At the r2SCAN ΔSCF on HSE06 geometries level, an O atom (bonded to 4 Al at 1.75 to 2.23 Å; 2.5 Å from the defect's centre; 3.3 Å into the amorphous Al2O3 from the interface) at interstitial O (charge -2; 1.8 Å into the amorphous Al2O3 from the interface) in a stack of amorphous Al2O3 film on amorphous InGaZnO4 (remark: atoms' shifts narrowly missed their lab check; one small model of the interface; includes a wider rearrangement of the stack; atoms move off their sites) shows an O 1s CLS vs. mean BE inside defect-free a-Al2O3 of -0.53 eV.
At the r2SCAN ΔSCF level, an O atom (of a hydroxyl; neighbours Ga at 1.88 Å (which has 5 O), Zn at 2.12 Å (4 O); H at 0.970 Å; 0.97 Å from the defect) at interstitial H (charge +1; as a hydroxyl; nearest metals Ga at 2.4 Å, Zn at 2.7 Å, Ga at 2.8 Å, Zn at 2.8 Å and Ga at 3.4 Å) in amorphous Ga-Zn oxide (Ga:Zn = 1:1) (remark: a learned potential made the glass; without the cell's charged background, about 0.2 eV higher per unit of positive charge) shows a core-electron binding energy shift ΔCEBE of O 1s from the O mean in the defect-free film of 1.69 eV.
According to LAK ΔSCF on r2SCAN geometries, an O atom (neighbours Ga at 1.84 Å (which has 4 O), Zn at 1.94 Å (4 O), Zn at 1.98 Å (3 O), Zn at 2.30 Å (4 O); 2.55 Å from the defect) at interstitial H (charge -1; as H on metal; nearest metals Zn at 1.7 Å, Zn at 1.7 Å, Ga at 2.9 Å, Zn at 3.1 Å and Ga at 3.4 Å) in amorphous indium gallium zinc oxide with an atomic ratio of In:Ga:Zn = 1:3:6 (remark: not checked against measurements; a learned potential made the glass; usually not the lowest form at this charge; without the cell's charged background, about 0.2 eV higher per unit of positive charge) has a core-electron binding energy shift ΔCEBE of O 1s from the O mean in the defect-free film of -0.04 eV.
At the HSE06 ΔSCF on r2SCAN geometries level, Sc on Hf's site next to interstitial H in HfZrO4 (Pc) (polar orthorhombic phase, Hf and Zr in alternate (001) planes, charge -2, atom: O with 2 Zr at 2.10 to 2.40 Å, 1 Sc at 2.14 Å, 1 Hf at 2.22 Å and 3 O at 2.49 to 2.55 Å, 2.1 Å from the defect) (remark: such values missed their lab check) shows a ΔEB(O 1s) relative to the same site in the perfect lattice of -0.55 eV and a ΔEB(O 1s) relative to the perfect-crystal O site average of -0.79 eV.
At the PBEsol ΔSCF on HSE06 geometries level, an O atom (bonded to 4 Hf at 2.11 to 2.53 Å; 4.5 Å from the defect's centre; 3.4 Å into the amorphous HfO2 from the other interface) at an O vacancy (charge +2; 4.1 Å into the amorphous HfO2 from the interface) in a stack of amorphous HfO2 film on amorphous Al2O3 (remark: atoms' shifts narrowly missed their lab check; one small model of the interface) shows an O 1s CLS vs. mean BE inside defect-free a-HfO2 of 0.02 eV, an initial-state part of ΔEB(O 1s) w.r.t. the mean EB of interior sites in amorphous HfO2 with the defect absent of 0.17 eV and a final-state term in ΔEB(O 1s), taking the interior mean of the defect-free amorphous HfO2 as zero of -0.15 eV.
According to r2SCAN ΔSCF, an O atom (neighbours Ga at 1.95 Å (which has 5 O), In at 2.09 Å (4 O), In at 2.32 Å (5 O), In at 2.39 Å (6 O); 2.66 Å from the defect) at an O vacancy holding one H (charge +1; as H on metal; the missing O was bonded to 2 In and 2 Ga; nearest metals Ga at 1.9 Å, Ga at 2.2 Å, In at 2.4 Å, In at 2.4 Å and Zn at 3.5 Å) in amorphous In-Ga-Zn oxide (In:Ga:Zn = 2:3:1) (remark: not checked against measurements; a learned potential made the glass; without the cell's charged background, about 0.2 eV higher per unit of positive charge) has a core-electron binding energy shift ΔCEBE of O 1s from the O mean in the defect-free film of 0.04 eV.
At the LAK ΔSCF on r2SCAN geometries level, an O atom (neighbours Ga at 1.95 Å (which has 5 O), In at 2.11 Å (6 O), In at 2.22 Å (6 O), In at 2.26 Å (6 O); 2.74 Å from the defect) at interstitial H (charge -1; as H on metal; nearest metals In at 1.9 Å, In at 1.9 Å, Ga at 2.6 Å, In at 3.2 Å and Ga at 3.3 Å) in In-Ga-O in the amorphous phase (In:Ga at. ratio 2:1) (remark: not checked against measurements; a learned potential made the glass; usually not the lowest form at this charge; includes a lasting rearrangement of the glass; without the cell's charged background, about 0.2 eV higher per unit of positive charge) shows a core-electron binding energy shift ΔCEBE of O 1s from the O mean in the defect-free film of -0.69 eV.
At the r2SCAN ΔSCF on HSE06 geometries level, an O atom (bonded to 2 Si at 1.60 to 1.62 Å with an angle of 163°; 3.5 Å from the defect's centre; 2.6 Å into the amorphous SiO2 from the Si0.75Ge0.25/SiO2 interface at the channel's lower face) at a Si dangling bond (backed by two Ge and one Si) with P in place of the Si (charge 0; 0.5 Å into the Si0.75Ge0.25 from the Si0.75Ge0.25/SiO2 interface at the channel's lower face) in a stack of HfO2 with an interfacial layer of SiO2 on Si0.75Ge0.25(001) strained to match silicon (remark: atoms' shifts narrowly missed their lab check; one small model of the interface; the alloy is an ordered stand-in) shows a ΔEB(O 1s) relative to the same atom in the defect-free system of -0.15 eV.